Computed values

crystal	system	theory	remark	energy barrier with respect to the adsorbed state [eV]	E_TS − E(separated reactants) [eV]
dried amorphous SiO2, with strained, exposed Si and 1.4 free OH per nm²	reaction O-H* + SiMe3(NMe2) → O-SiMe3* + HNMe2 (SiMe3(NMe2) = (dimethylamino)trimethylsilane), 1.45 nm² cell	HSE06-D3(BJ)//r2SCAN+rVV10	r2SCAN+rVV10 missed its lab check on barriers; one patch of a glass that a learned potential made; the slab has a lower form	1.39	-0.46
Si(100)-(2×1), with one Cl on each dimer atom	reaction SiH3Me → SiH2Me* + H* (opening one of the surface's Si-Si bonds; SiH3Me = methylsilane), 1.18 nm² cell	optB88-vdW//r2SCAN+rVV10	r2SCAN+rVV10 missed its lab check on barriers; a higher saddle may lie on the way	2.15	1.88